First-principles data

With hybrid DFT (HSE06), we obtain for O-site F in TiN(111)/o-phase Hf0.5Zr0.5O2/TiN(111) (1.1 Å from the outermost electrode layer at interface 1, site with 3 Ti + 1 Zr nearest neighbours, areal density 6.3×10¹³ cm⁻²) (remark: one site in one model; includes another atom's leaving its site; the oxide holds a little charge at the Fermi level; run without spin; only its sign was checked against measurements) a change in n-type Schottky barrier height, ΔSBH_n (positive with rising EWF) of 0.00 eV.
With transition-state theory on optB88-vdW//r2SCAN+rVV10, we obtain for the reaction RuO3(OH)* + H2 → RuHO2(OH)2* on amorphous HfO2 with 6.7 OH per nm², carrying the product of O-H* + RuO4 → O-RuO3(OH)* (1.19 nm² cell, gas at 10 Pa) (remark: not checked against measurements; its electronic state is in doubt; one patch of a glass that a learned potential made; other bonds change too; with estimated vibrations) a log10 of the surface reaction rate constant relative to the adsorbed state, k in s⁻¹, T = 250 °C of -7.9.
With rev-vdW-DF2//r2SCAN+rVV10, we obtain for the reaction Zn(PMe3)2* + 2 F* → Zn vacancy + ZnF2(PMe3)2(g) at a top Zn atom (originally bonded to 4 F and 1 O) on fluorinated ZnO(10-10) in the wurtzite structure, 11.9×10¹⁴ F/cm² (lateral cell area of 1.34 nm²) (remark: not checked against measurements; a state may be metastable; the surface is metastable, as it has a lower form) an energy cost of releasing the etch product from the surface into the gas phase of 3.16 eV.
With ωB97M-V/SMD//B3LYP-D4, we obtain for the aqueous reaction H2O + SiH3Cl → HCl + SiH3(OH) (undissociated molecules at 1 mol/L in pure water, no explicit solvent) (remark: checked against only a few measurements) a ΔG of reaction (25 °C) of 5.7 kJ mol⁻¹ and a reaction electronic energy of 18.9 kJ mol⁻¹.
With transition-state theory with Eckart tunneling on r2SCAN-D4//ωB97X-D3(BJ), we obtain for the gas-phase reaction Si(CH3)3(OCH3) + Si(CH3)(OSiH3)3 → Si(CH3)4 + Si(OCH3)(OSiH3)3 (second reactant: a molecular model of a methyl; surface modeled: a low-k organosilicate) (remark: not checked against measurements) a log10 k at 100 °C (high-pressure limit, k in cm³ molecule⁻¹ s⁻¹) of -50.5, a log10 k at 200 °C (high-pressure limit, k in cm³ molecule⁻¹ s⁻¹) of -43.6, a log10 k at 300 °C (high-pressure limit, k in cm³ molecule⁻¹ s⁻¹) of -39.1 and a log10 k at 400 °C (high-pressure limit, k in cm³ molecule⁻¹ s⁻¹) of -35.9.
With HSE06 (relaxed in HSE06), we obtain for interstitial H in amorphous In-Ga-Zn oxide (In:Ga:Zn = 2:1:3) (remark: a learned potential made the glass; not checked against measurements) a standard deviation across sites of the minimum activation energy for a single proton jump to another O, in the +1 charge state of 0.20 eV.
Calculations on a complex of substitutional Pt and substitutional Ga in diamond cubic Si (total magnetic moment 0 μB for q = +1 and 1 μB for q = 0) with DFT (r2SCAN) (remark: this method missed its lab check) yield a (0/+1) charge transition level above the VBM of 0.29 eV and a (0/+1) charge transition level below the CBM of 0.49 eV.
Calculations on an interstitial Na atom in c-BP (q = +1) with DFT (r2SCAN) yield a Na self-force constant (same in all directions) of 20.8 eV/Å².
With DFT (r2SCAN), we obtain for a Si-site vacancy in sinoite (Si2N2O) (net magnetization 1 μB (q = -1), 0 μB (q = -2), metastable geometry for q = -2) (remark: one charge is never the lowest (negative U); such barriers missed their lab check, and real ones can be far lower) a classical activation energy for electron capture at charge -1, from the CC diagram of 1.60 eV and a ΔEb for e⁻ capture (Marcus), initial charge state -1 of 2.19 eV.
Calculations on the initial uptake of bis(acetylacetonato)dioxomolybdenum after the inhibitor aniline (100 Pa; a full layer wherever it stays) on adsorbate-free Mo(110) against non-crystalline Si3N4 with 4.3 NH2 and 4.3 NH per square nanometre (under 10 Pa of precursor) with transition-state theory on rev-vdW-DF2//r2SCAN+rVV10 (no better than guessing on published processes) (remark: this method missed its lab check on sticking probabilities; first steps on ideal surfaces, not a film's selectivity; one patch of a glass that a learned potential made; the limits are for a further step that takes 1 s or no time; the slab has a lower form; this approach missed its lab check on selectivity; uptake on Mo(110) is rough; uptake on Si3N4 may be too low) yield a lower bound on the orders of magnitude by which uptake is faster on Mo(110) than on Si3N4 at 350 °C of -6.2 and an upper limit of log10(R_Mo(110)/R_Si3N4) for uptake at 350 °C of -4.9.
With r2SCAN+rVV10, we obtain for an F atom (bonded to Ru of the surface; one of 3 alike) of reacted ClF3 (split into Cl (on Ru) and 3 × F (on Ru)) on (2×2)-O/Ru(0001) (0.25 ML, hcp hollow) (θ = 0.99 nm⁻²) (remark: other products may be lower) a F(adsorbate)-Ru(surface) bond distance of 1.92 Å and a z coordinate relative to the highest non-hydrogen atom of the slab without adsorbate of 0.7 Å.
With ωB97X-D3(BJ), we obtain for the gas-phase oxidative-addition TS for RhCl(CO)2 + N2H4 → Rh(NH2)2Cl(CO)2 (via the spin-singlet route) (remark: spin-contaminated) an unsigned imaginary frequency νi of 668 cm-1, a Hirshfeld group charge Q of the atoms originating from the first reactant of -0.02 e and a magnitude of the net spin population on the first reactant's atoms of 0.42.
With RPBE-D3//r2SCAN+rVV10, we obtain for NH3 adsorbed on bare zinc-blende ZnS(110) (coverage 0.82 per nm², intact) (remark: the same calculation in r2SCAN+rVV10 missed its lab check) an energy of adsorption, negative when adsorption is favorable of -1.15 eV.
Calculations on Al_W in a-W64B20N16 (average over sites) with PBEsol on r2SCAN geometries (remark: not checked against measurements; a learned potential made the glass; some hops don't start from their lowest state; sites were chosen for an easy hop of the host's atom) yield a vacancy binding energy, Eb, with a neighbouring W vacancy (positive if attractive) of 0.19 eV.
Calculations on Os incorporated on the Sn sublattice in rutile SnO2 in P42/mnm (q = +2) with DFT (r2SCAN) yield an average Bader charge of 2 O atoms 4.6 Å from the defect center of -1.27 e.
With PBEsol on r2SCAN+rVV10 geometries, we obtain for a shorted capacitor of polar (Pca21) Hf0.5Zr0.5O2 (111) between Ru(0001) electrodes (6 cation planes thick, ordered alloy, hcp Ru strained to fit the film, abrupt single-domain model, polarization counted from cubic fluorite, with Si in place of all the outermost cations at its top interface, at the top electrode) (remark: the same calculation in r2SCAN+rVV10 missed its lab check; includes any change in the interface's bonding) a change in the interfacial barrier EC − EF on ferroelectric switching (P away from minus toward the electrode) of -0.60 eV.